Computed values

We ran PET-MAD-S 1.6 (machine-learned potential) on Sc6Ga2N (Fm-3m) and found that its G_Hill is 41.91 GPa, its Young's modulus E in the Hill approximation is 108.2 GPa, its elastic stiffness coefficient c11 is 125.2 GPa, its elastic stiffness coefficient c12 is 66.40 GPa, its elastic stiffness coefficient c44 is 53.16 GPa and its VRH Poisson's ratio is 0.290.

We ran PET-OMAD-S (machine-learned potential) on InGa2Al3P6 (C2) and found that its G_Hill is 39.61 GPa, its Young's modulus E in the Hill approximation is 101.7 GPa, its VRH Poisson's ratio is 0.283, its Vickers hardness predicted by an empirical model is 5.981 GPa, its v_L (polycrystal) is 6.187 km s⁻¹ and its v_t (polycrystal) is 3.402 km s⁻¹.

When PtAg5 (P-62m) is calculated with PET-OMAD-S (machine-learned potential), the G_Hill is 43.07 GPa, the Young's modulus E in the Hill approximation is 116.5 GPa, the elastic stiffness coefficient c11 is 190.9 GPa, the elastic stiffness coefficient c12 is 112.0 GPa, the elastic stiffness coefficient c13 is 90.39 GPa and the elastic stiffness coefficient c33 is 211.9 GPa.

We ran PBEsol on B3AlNP3 (Amm2) and found that its G_Hill is 125.0 GPa, its Young's modulus E in the Hill approximation is 298.5 GPa, its VRH Poisson's ratio is 0.194, its Vickers hardness predicted by an empirical model is 18.88 GPa, its v_L (polycrystal) is 10.55 km s⁻¹ and its v_t (polycrystal) is 6.503 km s⁻¹.

When HfPdSi2 (Pmc21) is calculated with PET-OMAD-S (machine-learned potential), the G_Hill is 54.67 GPa, the Young's modulus E in the Hill approximation is 145.3 GPa, the VRH Poisson's ratio is 0.329, the v_L (polycrystal) is 4.903 km s⁻¹, the v_t (polycrystal) is 2.477 km s⁻¹ and the Debye temperature Θ_D from the average sound velocity is 328.8 K.

We ran PET-OMat-S+D3(BJ) (machine-learned potential) on Bi2In2Ga2Se9 (C2/m) and found that its G_Hill is 18.59 GPa, its Young's modulus E in the Hill approximation is 47.93 GPa, its highest zone-center phonon frequency of the computed cell is 215.3 cm⁻¹ and its VRH Poisson's ratio is 0.290.

We ran SevenNet-l3i5 (machine-learned potential) on TiVC2 (P63/mmc) and found that its G_Hill is 127.6 GPa, its Young's modulus E in the Hill approximation is 332.6 GPa, its elastic stiffness coefficient c11 is 474.4 GPa, its elastic stiffness coefficient c12 is 213.6 GPa, its elastic stiffness coefficient c13 is 191.7 GPa and its elastic stiffness coefficient c33 is 408.5 GPa.

When Cd3ZnTe2Se2 (C2) is calculated with PBEsol, the G_Hill is 17.28 GPa, the Young's modulus E in the Hill approximation is 46.44 GPa, the highest zone-center phonon frequency of the computed cell is 205.2 cm⁻¹, the E_mix (ref. Cd3ZnTe4 and Cd3ZnSe4, both I-42m) is 7.770 meV atom⁻¹, the VRH Poisson's ratio is 0.344 and the v_L (polycrystal) is 3.540 km s⁻¹.